PBE0-D3(BJ) on r²SCAN+rVV10 geometries predicts that the reaction Si-Si + HCl → Si-Cl + H-Si of one molecule with one Si-Si bond in Si40O70 model of amorphous SiOₓ with x = 1.75 (at one 2.29 Å bond picked as typical, with the attacked Si bonded to 3 O and 1 Si, and the leaving Si to 3 O and 1 Si at angles of 108°, 109° and 111° to the bond) (remark: not checked against measurements; the glass is a bond-switching model) has an initial-state energy (molecule next to the bond) referenced to the free gas and the bare glass of -0.41 eV.
HSE06 predicts that Y replacing Al next to C replacing Al in alpha-aluminum oxide [R-3c, no. 167] (charge 0, spin 1/2, about C1 symmetry, nucleus: O with 4 Al at 1.84 to 1.97 Å, 2.54 Å from the atom with the most spin) has an isotropic ¹⁷O hyperfine constant A_iso of -6.31 MHz, a ¹⁷O dipolar hyperfine coupling T (A∥ = a_iso + 2T) of -2.83 MHz, a ¹⁷O NQCC of 2.82 MHz, an EFG asymmetry (V_xx − V_yy)/V_zz of 0.47, a Voronoi atomic spin population ρ of 0.018 electrons and a PAW-sphere s spin population of the atom of 0.001 electrons.
r²SCAN+rVV10 predicts that the band of the antisymmetric C-H stretch of CH3 bonded to C (2 modes per cell) at the reacting site after the step Ge-H* + Hf(NEtMe)4 → Ge-NEtMe* + HfH(NEtMe)3 on H–Ge(100)(2×1) with one Ge–H bond per dimer atom (1.3 nm² cell) (remark: not checked against measurements; the product may have lower forms) has an infrared band strength per cell for out-of-plane polarisation of 8.6 km/mol.
ωB97M-V/C-PCM//B3LYP-D4 gives the attack of aqueous OH⁻, accompanied by N(CH3)4⁺, that breaks the Ge–Ge bond of the Ge cluster model GeH(OH)2-GeH3 (3 further explicit waters, etchant at 1 mol/L, its parts already together, associative path) (remark: this method missed its lab check; the change with temperature is unreliable; ωB97M-V's barriers for Ge and SiGe are far above those from measured etch rates) a log10 of the per-bond transition state theory rate in s⁻¹ at 80 °C with 1 M preformed etchant complex of 4.2.
r²SCAN predicts that an O atom (bonded to 2 Ga and 1 Zn; 3.14 Å from the defect) at interstitial H (charge -1; as H on metal; nearest metals Ga at 1.6 Å, Zn at 2.1 Å, Zn at 2.8 Å, Ga at 2.9 Å and Zn at 3.5 Å) in amorphous ternary oxide containing gallium and zinc in a mole ratio of 2 to 1 (remark: not checked against measurements; a learned potential made the glass; usually not the lowest form at this charge; includes a lasting rearrangement of the glass; without the cell's charged background, about 0.2 eV higher per unit of positive charge; with the core hole its sign may differ) has a ΔE_B(O 1s, initial state) with respect to the pristine-film O average of 0.01 eV and an O 1s BE shift (initial state only, same atom, defective minus pristine) of -0.09 eV.
HISS predicts that a Si dangling bond backed by C_2O in the interface region of SiO2 on the 3C-SiC(001) substrate (0.8 Å into the 3C-SiC from interface 1, total charge 0, reaction: Si• + H2 → Si-H + H) (remark: one path at one site in one model; may include a change elsewhere in the stack; the same calculation in HSE06 missed its lab check) has an energy at the top of the minimum-energy path relative to the unreacted neutral dangling bond and isolated H2 of 1.54 eV and a total-energy change from separated reactants to separated products of 0.98 eV.
HSE06 predicts that a Ge dangling bond (backed by three Ge) near the interface of Al2O3 on Ge(001) (0.7 Å into the Ge from interface 1, the upper (001) face of Ge against Al2O3, total charge 0, reaction: Ge-H + H2O → Ge-OH + H2) (remark: one path at one site in one model; an end point may not be fully relaxed; the path dips below its start; not checked against measurements) has a ΔE = E_final − E_initial of 0.24 eV.
LAK on r²SCAN geometries gives a Ga atom (bonded to 5 O at 1.86 to 2.09 Å) in amorphous In-Ga oxide (In:Ga = 1:5) (defect-free, quenched sample 4) (remark: such values missed their lab check; a learned potential made the glass) a NQCC C_Q for Ga-71 of -13.7 MHz.
r²SCAN predicts that a H interstitial defect in cubic boron arsenide (charge 0, C3v symmetry, local vibrational mode: the 4th highest of 4, a bend or wag of H across its bond to B, 2-fold degenerate, in a phonon gap) has a kinetic energy distribution (KED) fraction for the H atom in the defect of 0.46, a fraction of the mode's kinetic energy on a nearby B atom (largest contribution among 3 such atoms) of 0.08, a modal KE fraction (nearby B, 2nd highest value of 3) of 0.07, a modal KE fraction (nearby B, 3rd highest value of 3) of 0.07 and a kinetic energy fraction of the mode localized on a B neighbor at 1.21 Å from the defect H of 0.05.
LAK on r²SCAN geometries predicts that a Zn atom (bonded to 4 O; to 5 O without the defect; 3.79 Å from the defect) at an O vacancy (charge +2; the missing O was bonded to 1 Ga and 2 Zn; nearest metals Zn at 1.9 Å, Ga at 2.4 Å, Zn at 2.4 Å, Ga at 2.7 Å and Zn at 2.8 Å) in amorphous ternary oxide containing gallium and zinc in a mole ratio of 1 to 1 (remark: such values missed their lab check; a learned potential made the glass) has a ⁶⁷Zn quadrupolar coupling constant C_Q of 38.8 MHz.
HSE06 on r²SCAN geometries predicts that a Ga atom (bonded to 4 O; 2.52 Å from the defect) at an O vacancy with one H 2.8 Å away (charge -1; as H on metal; the missing O was bonded to 3 Ga; the metals nearest to the vacant site are Ga at 1.5 Å, Ga at 1.6 Å, Ga at 2.3 Å, Ga at 2.9 Å and Ga at 3.1 Å) in amorphous ternary oxide containing gallium and zinc in a mole ratio of 5 to 1 (remark: such values missed their lab check; a learned potential made the glass; metals trap two of the electrons) has a NQCC C_Q for Ga-71 of -11.8 MHz.
r²SCAN gives C replacing N in hexagonal boron nitride (net spin 1 μB at charge 0 and 0 μB at charge -1) (remark: such values missed their lab check) a PL FWHM (0 K, electron capture, initial charge 0) of 0.55 eV and a PL FWHM (0 K, hole capture, initial charge -1) of 0.54 eV.
rev-vdW-DF2 gives the reaction Cu(hfac)(cod)(g) + SiH4(g) → Cu(s) + SiH3OC(CF3)(CHC(CF3)(O))(g) + cod(g) + 1/2 H2(g) (cod: 1,5-cyclooctadiene, hfac: hexafluoroacetylacetonate) (remark: this method missed its lab check, putting depositions too far uphill) a ZPE-uncorrected reaction energy (electronic energies only) of -0.24 eV, a ΔG at 200 °C with each gas at 1 bar of -0.73 eV, a ΔG at 300 °C with each gas at 1 bar of -0.84 eV and a ΔG at 400 °C with each gas at 1 bar of -0.94 eV.
G0W0@ωB97X-D3(BJ)//ωB97X-D3(BJ) gives gaseous MoCl4(NEtMe) (name: tetrachloro(ethylmethylamido)molybdenum) (remark: not checked against measurements) an ionization energy of occupied level 19, counted from the highest, degenerate levels grouped of 17.3 eV, an ionization energy of occupied level 20, counted from the highest, degenerate levels grouped of 17.8 eV, an ionization energy of occupied level 21, counted from the highest, degenerate levels grouped of 20.8 eV, an ionization energy of occupied level 22, counted from the highest, degenerate levels grouped of 23.2 eV, an ionization energy of occupied level 23, counted from the highest, degenerate levels grouped of 23.8 eV and an ionization energy of occupied level 24, counted from the highest, degenerate levels grouped of 24.7 eV.
r²SCAN gives the (101)[010] symmetric tilt grain boundary in C11b MoSi2 (pulled along its normal at 0 K with the lateral lattice held, 30-site bicrystal 3.2 Å across at its narrowest with boundaries 15 Å apart, 450 eV cutoff, strain counted from the clean bicrystal's length) (remark: not fully relaxed) a maximum void radius (center to nearest nucleus) at 18% strain of 2.5 Å and a maximum interatomic lateral slip at 18% strain of 0.7 Å.
r²SCAN on r²SCAN+rVV10 geometries predicts that a surface O atom (bonded to 2 Hf, and to C of the adsorbate; level with the adsorbate-free surface's top heavy atom) beside intact adsorbed acetone on clean (-111)-oriented monoclinic HfO2 surface (coverage 0.76 per nm²) (remark: a bond of the surface opens) has a ground-state Bader charge of O of -1.24 e and a final-state partial charge on O from Bader analysis, including the charge of the core hole of -0.75 e.